formula; symmetry; case; method; cell volume per atom [Å3/atom]
Nb3Ta5; P4/mmm, #123; biaxially strained by +0.75% in the (001) plane; DFT (PBEsol); 17.7